Calculated properties

[r²SCAN] Mg at the (112̄4)[11̄00] symmetric tilt grain boundary in hcp Ru, 1.55 solute atoms per nm² (remark: this method missed its lab check): segregation energy from its most stable site in bulk Ru (negative if bound) (most stable site) = -1.04 eV